DFT results

(2×1) reconstruction of clean Si(001), band of the Ge-H stretch of GeH bonded to three Si (one mode per cell) at the reacting site after the step SiH2Cl2(g) → SiHCl2* + H* (at neighbouring atoms of two dimers in one row (bare Ge and bare Ge)), 2.4 nm² cell; rev-vdW-DF2 (remark: not checked against measurements; the product may have lower forms); infrared intensity (per cell, field normal to the surface) 15 km/mol
amorphous SiO2 surface with 4.1 OH groups per nm², band of the bend of OH bonded to Si (mixed with the Si-O stretch of OH bonded to Si; motion of the slab's own bonds; the higher in wavenumber of 2 such; one mode per cell) at the reacting site before the step O-H* + SiPh(OMe)3 → O-SiPh(OMe)2* + MeOH, 1.5 nm² cell; DFT (PBEsol) (remark: not checked against measurements; one small patch, and a learned potential made the glass; less sure, as it couples to atoms that were held; rough, from few k-points); infrared intensity (per cell, summed over both in-plane directions) 280 km/mol
AlN(10-10), with one NH2 on each top Al and one H on each top N, band of the bend of NH bonded to three Al (the higher in wavenumber of 2 such; 2 modes per cell) at the reacting site before the step N-H* + SiMe3(NMe2) → N-SiMe3* + HNMe2, 0.9 nm² cell; rev-vdW-DF2 (remark: not checked against measurements); infrared intensity (per cell, field normal to the surface) 0.0 km/mol
(0001) face of beta-Si3N4 carrying 6.0 NH2 sites and 6.0 NH sites per nm², band of the symmetric N-H stretch of weakly hydrogen-bonded NH2 bonded to Si (3 modes per cell) at the reacting site before the step N-H* + HfCp(NMe2)3 → N-Hf(C5H5)(NMe2)2* + HNMe2, 1.5 nm² cell; rev-vdW-DF2 (remark: not checked against measurements); infrared intensity (per cell, field normal to the surface) 0.0 km/mol